Calculated properties

an O vacancy with added 2 H near the interface of amorphous Al2O3 on SnO(001) (distance from interface 1 into the amorphous Al2O3: 1.1 Å) was studied in HISS (remark: one site in one model; shallow levels aren't counted), where its stable charge from the valence band maximum to the conduction band minimum of SnO equals 0.00 e.